compound; symmetry; case; method; result
tetragonal In4Mn2Sc; I4/mmm; -; PBEsol; K0 72 GPa
tetragonal Bi4Hf5; I4/m; ε_biax = -1.6% in the (001) plane; PBEsol; "electronic density of states near the Fermi level (within about 0.2 eV) 1.085 states/eV per atom; E(ε) − E(0) 3.953 meV/atom; ⟨σ∥⟩ (tension positive) -1.097 GPa"